Simulation summary

BiAuOTe (space group P4/nmm) / r²SCAN (remark: has imaginary modes; without LO-TO splitting) / top optical phonon 361 cm-1
ordered inverse spinel Zn2TiO4, electrons as charge carriers / HSE06 with spin–orbit coupling / Seebeck coefficient at 900 K (doping 1e+18 per cm³) -712 μV/K / Seebeck coefficient at 900 K (doping 1e+19 per cm³) -513 μV/K / Seebeck coefficient at 900 K (doping 1e+20 per cm³) -317 μV/K / Seebeck coefficient at 900 K (doping 1e+21 per cm³) -136 μV/K